Relaxed structures from a DFT study of Mn on Sb's site in BiSbTe3 (P2/m)

They can include metastable forms and reference structures, such as a clean host or a free molecule. Learned potentials proposed many of the starting structures, and made any amorphous part.

A periodic cell (Bi20MnSb19Te60, charge -1, atomic moments summing to 4.5 μB), relaxed in r2SCAN+rVV10:
100
Lattice="10.0357 4.3389 -10.3972 -2.5098 13.0166 10.3928 12.5419 4.3389 10.384" pbc="T T T"
Te 7.601 4.337 -6.709
Te 11.227 6.507 -6.637
Te 13.855 6.502 -3.775
Te 6.439 6.504 -3.659
Te 9.917 4.436 -3.569
Te 9.922 8.583 -3.58
Bi 5.065 4.373 -2.058
Bi 12.522 8.669 -2.051
Sb 16.287 6.502 -2.007
Sb 8.794 10.792 -2.022
Mn 8.754 6.52 -1.922
Te 7.583 4.426 -0.063
Te 11.207 6.505 -0.056
Te 7.585 8.582 -0.07
Te 3.771 2.172 -0.003
Te 3.768 6.506 -0.002
Te 15.056 8.675 -0.012
Te 11.297 10.85 -0.016
Te 7.53 13.02 -0.008
Bi 2.5 4.335 2.028
Bi 10.027 4.348 2.01
Sb 6.305 6.512 1.968
Sb 13.788 6.507 1.958
Bi 2.499 8.669 2.026
Bi 10.031 8.675 2.005
Bi 17.546 8.666 2.017
Sb 6.299 10.828 1.963
Sb 21.336 10.832 1.989
Sb 13.822 10.854 1.986
Bi 10.029 13.024 2.022
Bi 17.555 13.011 2.024
Sb 6.302 15.172 1.978
Sb 13.821 15.202 1.969
Bi 10.033 17.366 2.016
Te 5.1 4.35 3.67
Te 16.228 6.506 3.728
Te 5.101 8.674 3.67
Te 12.611 8.678 3.668
Te 8.722 10.843 3.734
Te 16.241 10.848 3.743
Te 5.099 12.995 3.658
Te 12.617 13.023 3.676
Te 20.143 13.011 3.687
Te 8.722 15.19 3.742
Te 16.242 15.191 3.744
Te 12.63 17.38 3.662
Te 1.194 6.507 3.759
Te 8.721 6.517 3.751
Te 3.826 6.496 6.628
Te 11.363 6.503 6.625
Te 11.359 10.841 6.625
Te 3.839 10.85 6.628
Te 3.847 15.197 6.62
Te 11.355 15.186 6.627
Te 18.895 15.163 6.608
Te 7.457 4.33 6.694
Te -0.063 8.665 6.693
Te 7.46 8.675 6.696
Te 14.993 8.678 6.69
Te 7.465 13.02 6.692
Te 14.991 13.011 6.69
Te 14.988 17.348 6.686
Bi 10.05 4.332 8.35
Bi 2.523 8.677 8.349
Bi 10.049 13.02 8.346
Bi 17.606 12.982 8.325
Bi 17.583 17.334 8.345
Bi 10.013 17.365 8.34
Sb 6.252 6.503 8.389
Sb 13.798 6.509 8.383
Bi 10.049 8.675 8.353
Sb -1.259 10.833 8.387
Sb 13.793 10.843 8.381
Sb 6.268 10.86 8.386
Bi 2.535 13.033 8.352
Sb 6.281 15.239 8.366
Sb 13.789 15.18 8.38
Te 8.785 6.506 10.381
Te 5.024 8.678 10.382
Te 12.548 8.676 10.381
Te 8.786 10.846 10.386
Te 1.262 10.851 10.377
Te -2.504 13.016 10.384
Te 5.02 13.013 10.396
Te 12.546 13.014 10.384
Te 8.79 15.185 10.39
Te 16.31 15.18 10.378
Te 12.542 17.352 10.384
Te 16.309 19.519 10.367
Sb 11.306 10.839 12.389
Bi 7.516 13.018 12.414
Sb 3.793 15.211 12.356
Sb 11.307 15.188 12.374
Bi 15.037 17.342 12.39
Te 10.107 13.019 14.076
Te 6.209 15.199 14.135
Te 13.739 15.19 14.14
Te 10.102 17.36 14.066
Te 8.848 15.172 17.013
Te 12.484 17.354 17.08

A periodic cell (Bi10MnSb9Te30, net moment 4 μB), relaxed in HSE06:
50
Lattice="-7.5259 8.6777 0.0044 5.0161 4.3389 10.3884 2.5098 8.6777 -10.3928" pbc="T T T"
Te 2.501 8.672 -10.354
Sb 1.277 10.876 -8.433
Bi -2.535 13.067 -8.381
Te 0.119 13.047 -6.75
Te 0.083 8.676 -6.722
Te 3.709 10.856 -6.665
Te -3.808 15.205 -6.64
Te -1.168 6.52 -3.754
Te -1.197 15.18 -3.752
Te -1.169 10.84 -3.692
Te -5.109 13.023 -3.674
Te 2.392 12.952 -3.556
Te 2.378 8.76 -3.531
Bi -2.481 8.694 -2.093
Bi -2.474 12.959 -2.071
Sb 1.27 6.562 -1.992
Sb -6.271 10.845 -2.044
Bi 4.988 12.998 -2.033
Sb 1.247 15.092 -2.022
Bi -2.525 17.323 -2.034
Mn 1.183 10.843 -1.894
Te 0.053 8.762 -0.084
Te 0.1 12.893 -0.137
Te -0.011 4.314 0.006
Te -3.762 6.504 0.002
Te 3.75 6.508 0.002
Te -3.753 10.841 -0.012
Te 3.77 10.856 -0.001
Te 3.766 15.194 -0.015
Te 0.009 17.37 0.023
Sb 6.286 10.884 1.942
Bi 2.498 4.343 1.999
Sb -1.234 6.518 1.99
Bi -5.043 8.685 2.028
Bi 2.5 8.66 1.998
Sb -1.217 10.846 1.98
Bi 2.518 13.017 2.023
Sb -1.232 15.212 2.053
Te -2.388 8.68 3.649
Te 1.208 6.5 3.715
Te 5.112 8.631 3.661
Te 1.206 10.841 3.723
Te -2.41 12.988 3.66
Te 1.188 15.182 3.724
Te 3.813 6.503 6.649
Te -0.09 8.698 6.725
Te -3.729 10.831 6.669
Te -0.103 13.015 6.705
Bi 2.525 8.676 8.349
Sb -1.275 10.799 8.394

A periodic cell (Bi10MnSb9Te30, charge -1, net moment 5 μB), relaxed in HSE06:
50
Lattice="-7.5259 8.6777 0.0044 5.0161 4.3389 10.3884 2.5098 8.6777 -10.3928" pbc="T T T"
Sb 1.272 10.886 -8.437
Bi -2.537 13.052 -8.398
Te 0.11 13.031 -6.775
Te 0.093 8.669 -6.741
Te 3.714 10.859 -6.673
Te -3.821 15.202 -6.671
Te -1.178 6.523 -3.732
Te -5.099 13.028 -3.66
Te -1.193 15.164 -3.732
Te 2.386 8.732 -3.57
Te -1.151 10.834 -3.642
Te 2.383 12.949 -3.555
Sb 1.28 6.55 -2.011
Bi -2.476 8.694 -2.04
Sb -6.277 10.84 -2.009
Bi -2.469 12.964 -2.036
Bi 4.991 12.995 -2.029
Sb 1.254 15.111 -2.018
Bi -2.535 17.325 -2.027
Mn 1.211 10.835 -1.91
Te 0.063 12.923 -0.06
Te -0.008 4.327 0.008
Te -3.764 6.502 0.005
Te 3.756 6.511 0.009
Te -7.517 8.671 0.005
Te 0.037 8.749 -0.049
Te -3.76 10.844 -0.004
Te 3.729 10.847 -0.029
Te 3.772 15.189 -0.009
Te 0.004 17.36 0.012
Sb 6.279 10.869 1.94
Bi 2.501 4.354 2.007
Sb -1.233 6.533 1.961
Bi -5.039 8.688 2.017
Bi 2.513 8.675 2.008
Sb -1.217 10.852 1.962
Bi 2.511 13.025 2.018
Sb -1.219 15.195 1.989
Te 5.126 8.649 3.632
Te -2.402 8.665 3.641
Te -2.405 13.004 3.644
Te 1.207 6.512 3.708
Te 1.204 10.851 3.717
Te 1.195 15.188 3.705
Te 3.808 6.5 6.66
Te -0.089 8.675 6.73
Te -3.728 10.828 6.672
Te -0.102 13.023 6.732
Bi 2.526 8.671 8.361
Sb -1.279 10.817 8.406

A periodic cell (Bi10MnSb9Te30, charge +4), relaxed in HSE06:
50
Lattice="-7.5259 8.6777 0.0044 5.0161 4.3389 10.3884 2.5098 8.6777 -10.3928" pbc="T T T"
Te 2.512 8.688 -10.363
Sb 1.261 10.86 -8.377
Bi -2.51 13.014 -8.402
Te 0.081 8.767 -6.71
Te 0.088 13.033 -6.688
Te -3.883 15.187 -6.657
Te 3.664 10.838 -6.627
Te -1.158 6.542 -3.779
Te -1.159 15.2 -3.754
Te -5.112 13.074 -3.691
Te 2.262 8.959 -3.397
Te -0.871 10.853 -3.447
Te 2.289 12.711 -3.394
Sb -6.308 10.81 -2.113
Bi 5.015 12.965 -2.054
Sb 1.184 6.508 -2.033
Bi -2.499 8.69 -2.046
Bi -2.448 12.989 -2.02
Sb 1.263 15.079 -2.049
Bi -2.504 17.353 -2.028
Mn 1.236 10.752 -1.767
Te 0.161 8.868 -0.254
Te 3.463 10.857 -0.227
Te 0.161 12.716 -0.239
Te 0.04 4.465 -0.091
Te -3.779 6.502 -0.029
Te 3.745 6.505 0.019
Te -3.74 10.836 -0.002
Te 3.788 15.213 -0.018
Te 0.004 17.434 0
Sb -1.219 10.849 1.939
Bi 2.47 4.364 1.994
Bi -5.071 8.722 2.038
Bi 2.53 8.658 2.001
Sb 6.366 10.862 1.979
Bi 2.512 12.997 2.039
Sb -1.25 15.219 2.033
Sb -1.281 6.503 2.144
Te -2.377 12.954 3.612
Te 1.214 6.514 3.742
Te 5.12 8.6 3.671
Te -2.405 8.731 3.692
Te 1.212 10.825 3.737
Te 1.169 15.171 3.718
Te 3.803 6.484 6.595
Te -3.717 10.833 6.64
Te -0.051 13.063 6.633
Te -0.078 8.658 6.677
Bi 2.495 8.668 8.338
Sb -1.222 10.798 8.348

A periodic cell (Bi10MnSb9Te30, charge +4, net moment 2 μB), relaxed in HSE06:
50
Lattice="-7.5259 8.6777 0.0044 5.0161 4.3389 10.3884 2.5098 8.6777 -10.3928" pbc="T T T"
Te 2.488 8.656 -10.331
Sb 1.266 10.859 -8.377
Bi -2.534 13.033 -8.419
Te 0.078 8.732 -6.694
Te 0.093 13.017 -6.707
Te -3.9 15.197 -6.659
Te 3.68 10.838 -6.629
Te -1.135 6.526 -3.758
Te -1.159 15.203 -3.769
Te -5.078 13.017 -3.734
Te 2.333 8.781 -3.561
Te -1.03 10.868 -3.629
Te 2.356 12.92 -3.514
Sb -6.263 10.812 -2.153
Bi -2.449 8.701 -2.093
Bi -2.452 12.993 -2.077
Bi -2.512 17.332 -2.094
Sb 1.273 6.482 -2.008
Bi 5.029 12.995 -2.049
Sb 1.281 15.176 -2.039
Mn 1.244 10.829 -1.805
Te 0.076 8.764 -0.129
Te 3.629 10.856 -0.12
Te 0.087 12.86 -0.122
Te -0.002 4.38 -0.003
Te -3.778 6.495 -0.04
Te 3.745 6.511 0.009
Te -3.743 10.842 -0.012
Te 3.773 15.202 0.002
Te -0.022 17.405 0.047
Bi 2.483 4.35 1.992
Bi -5.053 8.713 2.042
Bi 2.524 8.653 2.03
Sb -1.251 10.837 1.987
Sb 6.311 10.897 1.985
Bi 2.497 13.006 2.037
Sb -1.248 6.479 2.102
Sb -1.259 15.215 2.079
Te 5.103 8.606 3.726
Te -2.412 8.685 3.699
Te 1.195 10.827 3.728
Te -2.409 12.955 3.672
Te 1.157 15.172 3.728
Te 1.206 6.494 3.753
Te 3.821 6.498 6.584
Te -3.738 10.855 6.62
Te -0.071 13.016 6.636
Te -0.062 8.708 6.688
Bi 2.54 8.684 8.347
Sb -1.245 10.805 8.362

A periodic cell (Bi10MnSb9Te30, charge +2, net moment 2 μB), relaxed in HSE06:
50
Lattice="-7.5259 8.6777 0.0044 5.0161 4.3389 10.3884 2.5098 8.6777 -10.3928" pbc="T T T"
Bi -2.522 13.031 -8.458
Sb 1.288 10.885 -8.413
Te 0.109 13.053 -6.757
Te 0.083 8.689 -6.692
Te 3.696 10.84 -6.663
Te -3.905 15.188 -6.683
Te -1.16 6.534 -3.767
Te -5.097 13.027 -3.685
Te -1.158 15.167 -3.737
Te -1.102 10.863 -3.633
Te 2.4 12.96 -3.586
Te 2.339 8.758 -3.549
Bi -2.471 8.707 -2.081
Sb -6.263 10.818 -2.065
Bi -2.468 12.986 -2.064
Bi 5.008 12.982 -2.092
Bi -2.508 17.328 -2.055
Sb 1.251 6.526 -1.995
Sb 1.297 15.12 -2.029
Mn 1.241 10.862 -1.822
Te 0.052 8.764 -0.077
Te 3.647 10.852 -0.119
Te 0.079 12.907 -0.101
Te -0.011 4.317 0.007
Te -3.769 6.503 -0.029
Te 3.747 6.511 0.014
Te -3.758 10.829 0.008
Te 7.507 12.995 0.029
Te 3.773 15.191 -0.004
Te -0.007 17.354 0.016
Bi 2.495 4.361 2.005
Sb -1.223 6.531 2.017
Bi -5.04 8.7 1.995
Bi 2.503 8.665 2.016
Sb -1.234 10.85 2.033
Sb 6.285 10.903 2.002
Bi 2.496 13 2.03
Sb -1.24 15.207 2.079
Te 1.197 6.507 3.738
Te 5.104 8.629 3.704
Te -2.418 8.667 3.671
Te -2.419 12.989 3.693
Te 1.211 15.187 3.718
Te 1.209 10.83 3.766
Te 3.837 6.515 6.611
Te -3.725 10.823 6.636
Te -0.078 8.688 6.698
Te -0.087 13.014 6.687
Bi 2.537 8.671 8.323
Sb -1.252 10.794 8.381

A periodic cell (Bi10MnSb9Te30, charge +2, net moment 4 μB), relaxed in HSE06:
50
Lattice="-7.5259 8.6777 0.0044 5.0161 4.3389 10.3884 2.5098 8.6777 -10.3928" pbc="T T T"
Te 2.496 8.665 -10.346
Sb 1.274 10.873 -8.389
Bi -2.528 13.048 -8.418
Te 0.067 8.668 -6.664
Te 0.123 13.053 -6.744
Te 3.711 10.845 -6.633
Te -3.823 15.181 -6.62
Te -1.155 6.526 -3.771
Te -1.192 15.195 -3.787
Te -1.146 10.858 -3.707
Te -5.105 13.009 -3.722
Te 2.379 12.945 -3.556
Te 2.347 8.77 -3.544
Bi -2.468 8.711 -2.12
Sb -6.257 10.82 -2.084
Bi -2.465 12.973 -2.117
Bi 4.998 12.976 -2.058
Bi -2.536 17.33 -2.069
Sb 1.282 6.521 -2.015
Sb 1.26 15.123 -2.028
Mn 1.242 10.845 -1.851
Te 0.052 8.77 -0.105
Te 3.717 10.867 -0.052
Te 0.071 12.898 -0.138
Te -0.014 4.3 0.036
Te -3.774 6.493 -0.022
Te 3.749 6.521 0.004
Te -3.75 10.839 -0.01
Te 3.768 15.184 -0.019
Te -0.004 17.377 0.039
Bi 2.489 4.349 2.01
Sb -1.222 6.526 2.012
Bi -5.051 8.697 2.029
Bi 2.52 8.677 1.995
Sb -1.238 10.864 2.024
Sb 6.31 10.884 2.03
Bi 2.523 13.003 2.032
Sb -1.244 15.221 2.079
Te 1.205 6.518 3.729
Te 5.097 8.628 3.717
Te -2.402 8.669 3.676
Te 1.197 10.832 3.741
Te -2.419 12.993 3.697
Te 1.177 15.171 3.729
Te 3.827 6.507 6.623
Te -3.732 10.838 6.625
Te -0.074 8.697 6.71
Te -0.101 13.003 6.667
Bi 2.545 8.674 8.341
Sb -1.264 10.801 8.382

A periodic cell (Bi10MnSb9Te30, charge -2), relaxed in HSE06:
50
Lattice="-7.5259 8.6777 0.0044 5.0161 4.3389 10.3884 2.5098 8.6777 -10.3928" pbc="T T T"
Sb 1.288 10.907 -8.486
Bi -2.573 13.054 -8.457
Te 0.126 13.055 -6.807
Te 0.08 8.658 -6.744
Te 3.721 10.866 -6.681
Te -3.894 15.206 -6.702
Te -1.21 15.151 -3.754
Te -1.171 6.532 -3.744
Te -5.084 13.057 -3.672
Te 2.266 8.94 -3.403
Te -0.918 10.844 -3.44
Te 2.266 12.73 -3.388
Bi -2.46 8.718 -2.064
Bi 4.965 12.981 -2.074
Sb 1.255 15.091 -2.056
Bi -2.573 17.335 -2.056
Sb 1.293 6.567 -2.029
Sb -6.268 10.857 -2.029
Bi -2.417 12.969 -2.025
Mn 1.258 10.826 -1.837
Te 0.115 8.904 -0.156
Te 0.117 12.763 -0.161
Te 3.596 10.849 -0.115
Te -0.012 4.288 -0.005
Te -3.78 6.501 -0.014
Te 3.751 6.517 0.01
Te -3.784 10.841 -0.024
Te 3.767 15.193 -0.013
Te 0.007 17.39 0.004
Bi 2.506 8.683 1.926
Sb -1.17 10.861 1.869
Sb 6.269 10.869 1.922
Bi 2.514 4.372 2.014
Sb -1.248 6.537 1.999
Bi -5.043 8.698 1.999
Bi 2.544 13.008 1.991
Sb -1.216 15.197 2.008
Te -2.42 8.618 3.637
Te 5.143 8.631 3.609
Te -2.4 13.044 3.629
Te 1.185 6.511 3.698
Te 1.192 10.851 3.672
Te 1.2 15.19 3.69
Te 3.779 6.499 6.635
Te -3.744 10.824 6.65
Te -0.094 8.646 6.721
Te -0.084 13.04 6.702
Bi 2.544 8.679 8.356
Sb -1.266 10.818 8.406
Te -2.503 13.012 10.378

A periodic cell (Bi10MnSb9Te30, charge -2, net moment 4 μB), relaxed in HSE06:
50
Lattice="-7.5259 8.6777 0.0044 5.0161 4.3389 10.3884 2.5098 8.6777 -10.3928" pbc="T T T"
Sb 1.29 10.889 -8.475
Bi -2.547 13.044 -8.439
Te 0.102 8.67 -6.76
Te 0.094 13.018 -6.801
Te 3.704 10.848 -6.701
Te -3.837 15.189 -6.701
Te -1.181 6.515 -3.74
Te -5.088 13.053 -3.653
Te -1.197 15.176 -3.731
Te 2.384 8.739 -3.567
Te -1.133 10.854 -3.641
Te 2.365 12.952 -3.555
Bi -2.473 8.707 -2.06
Bi 4.987 12.987 -2.058
Sb 1.29 6.537 -2.031
Sb -6.282 10.834 -1.999
Bi -2.456 12.978 -2.024
Sb 1.25 15.125 -2.024
Bi -2.545 17.333 -2.035
Mn 1.222 10.838 -1.888
Te 0.001 4.321 -0.01
Te -3.768 6.506 -0.019
Te 3.762 6.516 0
Te 0.037 8.774 -0.046
Te -3.772 10.841 -0.019
Te 3.704 10.848 -0.039
Te 0.049 12.916 -0.05
Te 3.763 15.183 -0.02
Te -0.001 17.369 -0.009
Sb -1.197 10.858 1.91
Sb 6.297 10.887 1.939
Bi 2.513 4.359 2.001
Sb -1.245 6.527 1.984
Bi -5.033 8.692 2.003
Bi 2.505 8.68 1.971
Bi 2.524 13.018 2.011
Sb -1.214 15.205 2.005
Te -2.428 8.642 3.624
Te 5.11 8.653 3.613
Te -2.41 13.011 3.617
Te 1.201 6.505 3.69
Te 1.198 10.848 3.682
Te 1.215 15.197 3.683
Te 3.804 6.496 6.654
Te -0.093 8.671 6.742
Te -3.723 10.832 6.662
Te -0.086 13.042 6.728
Bi 2.541 8.67 8.361
Sb -1.279 10.809 8.426
Te -2.509 13.013 10.375

A periodic cell (Bi10MnSb9Te30, charge +4, net moment 2 μB), relaxed in HSE06:
50
Lattice="-7.5259 8.6777 0.0044 5.0161 4.3389 10.3884 2.5098 8.6777 -10.3928" pbc="T T T"
Te 2.5 8.686 -10.347
Sb 1.284 10.857 -8.407
Bi -2.527 13.024 -8.422
Te 0.078 8.721 -6.692
Te 0.092 13.007 -6.713
Te 3.678 10.838 -6.639
Te -3.885 15.197 -6.646
Te -1.138 6.526 -3.769
Te -1.15 15.202 -3.772
Te -5.081 13.024 -3.747
Te 2.336 8.792 -3.555
Te -1.017 10.868 -3.607
Te 2.347 12.899 -3.496
Bi -2.457 8.698 -2.076
Sb -6.274 10.801 -2.122
Bi -2.464 13.002 -2.082
Bi 5.026 12.983 -2.056
Bi -2.499 17.332 -2.084
Sb 1.277 6.489 -2.04
Sb 1.279 15.181 -2.015
Mn 1.239 10.832 -1.782
Te 0.076 8.775 -0.118
Te 3.615 10.86 -0.119
Te 0.075 12.875 -0.107
Te -0.009 4.369 0.003
Te -3.767 6.495 -0.041
Te 3.749 6.514 0.009
Te -3.749 10.837 -0.018
Te 3.767 15.202 -0.001
Te -0.017 17.377 0.033
Bi 2.487 4.355 2.004
Bi -5.049 8.715 2.03
Bi 2.509 8.654 2.026
Sb -1.249 10.833 1.995
Sb 6.307 10.899 2.047
Bi 2.491 13 2.022
Sb -1.258 6.471 2.094
Sb -1.248 15.227 2.066
Te 5.1 8.63 3.724
Te -2.422 8.679 3.695
Te 1.187 10.822 3.726
Te -2.41 12.964 3.674
Te 1.167 15.179 3.721
Te 1.205 6.493 3.754
Te 3.822 6.496 6.583
Te -3.731 10.855 6.608
Te -0.073 13.016 6.639
Te -0.06 8.705 6.68
Bi 2.547 8.681 8.335
Sb -1.241 10.804 8.34

A periodic cell (Bi10MnSb9Te30, charge -2, net moment 6 μB), relaxed in HSE06:
50
Lattice="-7.5259 8.6777 0.0044 5.0161 4.3389 10.3884 2.5098 8.6777 -10.3928" pbc="T T T"
Sb 1.277 10.877 -8.453
Bi -2.533 13.046 -8.408
Te 0.108 13.018 -6.785
Te 0.108 8.671 -6.748
Te 3.698 10.845 -6.686
Te -3.839 15.19 -6.682
Te -1.169 6.522 -3.726
Te -1.188 15.175 -3.718
Te 2.382 8.741 -3.559
Te -1.136 10.849 -3.636
Te -5.09 13.05 -3.647
Te 2.367 12.951 -3.552
Sb 1.285 6.544 -2.006
Bi -2.474 8.704 -2.031
Sb -6.274 10.827 -1.994
Bi -2.479 12.978 -2.021
Bi 4.983 12.986 -2.034
Sb 1.254 15.113 -1.997
Bi -2.541 17.327 -2.024
Mn 1.207 10.844 -1.905
Te 0.004 4.33 0.001
Te -3.763 6.505 -0.003
Te 3.763 6.513 0.012
Te 0.04 8.753 -0.038
Te -3.766 10.841 0
Te 3.722 10.843 -0.021
Te 0.056 12.926 -0.048
Te 3.767 15.185 -0.014
Te 0.004 17.361 0.002
Sb 6.288 10.879 1.933
Bi 2.507 4.352 2.006
Sb -1.245 6.523 1.953
Bi -5.036 8.686 2.011
Bi 2.513 8.678 2.006
Sb -1.224 10.854 1.957
Bi 2.519 13.017 2.011
Sb -1.217 15.201 1.986
Te -2.418 8.649 3.634
Te 5.132 8.651 3.623
Te -2.409 13 3.632
Te 1.194 6.499 3.7
Te 1.198 10.852 3.712
Te 1.206 15.193 3.692
Te 3.813 6.491 6.668
Te -0.096 8.675 6.742
Te -3.714 10.829 6.675
Te -0.089 13.04 6.739
Bi 2.527 8.67 8.362
Sb -1.276 10.811 8.42
Te -2.5 13.014 10.381

A periodic cell (Bi10MnSb9Te30, net moment 4 μB), relaxed in DD-RSH-CAM:
50
Lattice="-7.5259 8.6777 0.0044 5.0161 4.3389 10.3884 2.5098 8.6777 -10.3928" pbc="T T T"
Te 2.512 8.674 -10.363
Sb 1.275 10.867 -8.421
Bi -2.536 13.058 -8.362
Te 0.092 8.671 -6.695
Te 0.114 13.021 -6.726
Te 3.714 10.852 -6.629
Te -3.798 15.201 -6.608
Te -1.17 6.524 -3.78
Te -1.197 15.179 -3.788
Te -1.187 10.838 -3.726
Te -5.111 13.025 -3.7
Te 2.391 8.724 -3.601
Te 2.401 12.988 -3.606
Bi -2.481 8.692 -2.092
Bi -2.475 12.96 -2.085
Bi -2.522 17.319 -2.055
Sb 1.279 6.549 -2.009
Sb -6.277 10.84 -2.042
Bi 4.993 13.003 -2.049
Sb 1.252 15.109 -2.032
Mn 1.197 10.843 -1.918
Te 0.032 8.734 -0.056
Te 0.075 12.931 -0.097
Te -0.009 4.314 0.01
Te -3.766 6.5 0.006
Te 3.754 6.51 0.004
Te -3.751 10.842 -0.009
Te 3.77 10.858 -0.004
Te 3.766 15.19 -0.014
Te 0.01 17.367 0.029
Bi 2.497 4.347 2.019
Sb -1.235 6.517 1.993
Bi -5.042 8.683 2.044
Bi 2.499 8.668 2.015
Sb -1.218 10.853 1.985
Sb 6.289 10.876 1.96
Bi 2.51 13.02 2.037
Sb -1.228 15.212 2.046
Te 1.218 6.506 3.743
Te 5.112 8.648 3.682
Te -2.39 8.674 3.673
Te -2.413 12.994 3.683
Te 1.209 10.841 3.751
Te 1.182 15.18 3.752
Te 3.812 6.507 6.617
Te -3.739 10.835 6.628
Te -0.089 8.699 6.703
Te -0.107 13.013 6.689
Bi 2.532 8.677 8.341
Sb -1.284 10.805 8.391

A periodic cell (Bi10MnSb9Te30, charge -1, net moment 5 μB), relaxed in DD-RSH-CAM:
50
Lattice="-7.5259 8.6777 0.0044 5.0161 4.3389 10.3884 2.5098 8.6777 -10.3928" pbc="T T T"
Sb 1.272 10.88 -8.432
Bi -2.535 13.047 -8.384
Te 0.102 8.669 -6.711
Te 0.112 13.021 -6.743
Te 3.713 10.857 -6.639
Te -3.813 15.201 -6.635
Te -1.182 6.523 -3.763
Te -1.196 15.167 -3.764
Te -1.176 10.835 -3.691
Te -5.104 13.029 -3.686
Te 2.392 8.713 -3.617
Te 2.389 12.974 -3.601
Bi -2.482 8.693 -2.053
Bi -2.475 12.967 -2.051
Sb 1.28 6.549 -2.018
Sb -6.278 10.842 -2.012
Bi 4.991 12.998 -2.044
Sb 1.255 15.118 -2.024
Bi -2.535 17.326 -2.042
Mn 1.215 10.837 -1.924
Te -0.006 4.33 0.006
Te -3.764 6.503 0.004
Te 3.757 6.51 0.008
Te -7.516 8.672 0.004
Te 0.03 8.734 -0.038
Te -3.758 10.845 -0.005
Te 3.744 10.847 -0.021
Te 0.054 12.939 -0.049
Te 3.77 15.187 -0.011
Te 0.001 17.356 0.009
Sb 6.286 10.866 1.95
Bi 2.504 4.352 2.022
Sb -1.235 6.524 1.97
Bi -5.034 8.689 2.031
Bi 2.515 8.676 2.024
Sb -1.217 10.85 1.967
Bi 2.513 13.025 2.032
Sb -1.22 15.198 1.997
Te 1.21 6.508 3.741
Te -2.398 8.662 3.669
Te 5.128 8.655 3.665
Te -2.401 13.002 3.671
Te 1.195 15.187 3.739
Te 1.207 10.851 3.75
Te 3.808 6.501 6.627
Te -3.73 10.83 6.639
Te -0.094 8.68 6.704
Te -0.109 13.023 6.707
Bi 2.524 8.671 8.348
Sb -1.281 10.82 8.402

A periodic cell (Bi10MnSb9Te30, charge +4), relaxed in DD-RSH-CAM:
50
Lattice="-7.5259 8.6777 0.0044 5.0161 4.3389 10.3884 2.5098 8.6777 -10.3928" pbc="T T T"
Te 2.48 8.714 -10.348
Sb 1.265 10.874 -8.357
Bi -2.531 13.013 -8.383
Te 0.069 8.74 -6.625
Te 3.668 10.847 -6.592
Te 0.078 12.998 -6.643
Te -3.875 15.181 -6.614
Te -1.149 6.546 -3.818
Te -1.152 15.198 -3.805
Te -5.083 13.021 -3.741
Te 2.313 8.817 -3.533
Te -0.871 10.834 -3.481
Te 2.357 12.845 -3.549
Sb -6.28 10.824 -2.121
Bi -2.434 12.991 -2.053
Bi 5.016 13.002 -2.095
Sb 1.29 15.096 -2.082
Bi -2.512 17.364 -2.093
Sb 1.234 6.499 -2.04
Bi -2.446 8.665 -2.045
Mn 1.245 10.807 -1.796
Te 3.456 10.859 -0.282
Te 0.117 12.85 -0.153
Te 0.088 8.755 -0.136
Te -0.007 4.327 -0.02
Te -3.785 6.497 -0.007
Te 3.744 6.506 -0.001
Te -3.746 10.838 0.002
Te 3.777 15.201 -0.025
Te -0.006 17.464 0.032
Bi 2.485 4.345 2.011
Bi -5.067 8.722 2.045
Bi 2.488 8.661 2.016
Sb -1.225 10.838 1.97
Sb -1.256 15.22 2.024
Sb -1.282 6.495 2.131
Sb 6.361 10.882 2.057
Bi 2.487 13 2.074
Te 5.11 8.63 3.7
Te -2.427 8.684 3.727
Te -2.394 12.978 3.651
Te 1.14 15.131 3.742
Te 1.213 6.513 3.758
Te 1.182 10.818 3.788
Te 3.825 6.522 6.56
Te -0.061 8.709 6.641
Te -3.705 10.866 6.585
Te -0.033 13.064 6.614
Bi 2.535 8.673 8.315
Sb -1.229 10.817 8.325

A periodic cell (Bi10MnSb9Te30, charge +2, net moment 2 μB), relaxed in DD-RSH-CAM:
50
Lattice="-7.5259 8.6777 0.0044 5.0161 4.3389 10.3884 2.5098 8.6777 -10.3928" pbc="T T T"
Te 2.503 8.663 -10.37
Sb 1.279 10.878 -8.384
Bi -2.519 13.038 -8.407
Te 0.081 8.68 -6.662
Te 0.104 13.028 -6.712
Te 3.704 10.828 -6.619
Te -3.864 15.187 -6.63
Te -1.17 6.532 -3.8
Te -1.152 15.179 -3.771
Te -1.138 10.86 -3.706
Te -5.108 13.025 -3.707
Te 2.371 8.696 -3.627
Te 2.411 12.997 -3.647
Bi -2.478 8.703 -2.093
Sb -6.276 10.816 -2.056
Bi -2.477 12.983 -2.083
Bi 5.006 12.99 -2.092
Bi -2.514 17.324 -2.062
Sb 1.247 6.524 -2.009
Sb 1.293 15.127 -2.037
Mn 1.246 10.856 -1.873
Te 0.031 8.717 -0.054
Te 3.694 10.855 -0.072
Te 0.055 12.959 -0.07
Te -0.008 4.316 0.006
Te -3.758 6.497 -0.017
Te 3.742 6.508 0.02
Te -3.755 10.838 0.001
Te 3.776 15.192 0.002
Te -0.006 17.363 0.018
Bi 2.5 4.359 2.025
Sb -1.226 6.523 2.019
Bi -5.046 8.685 2.006
Bi 2.501 8.67 2.03
Sb -1.223 10.858 2.006
Sb 6.283 10.889 2.022
Bi 2.498 13.004 2.038
Sb -1.234 15.225 2.071
Te -2.408 8.676 3.672
Te 5.097 8.651 3.729
Te -2.403 12.991 3.7
Te 1.203 6.508 3.765
Te 1.2 10.835 3.784
Te 1.204 15.194 3.755
Te 3.832 6.509 6.581
Te -3.727 10.825 6.61
Te -0.084 8.696 6.674
Te -0.099 13.014 6.669
Bi 2.536 8.665 8.307
Sb -1.263 10.805 8.383
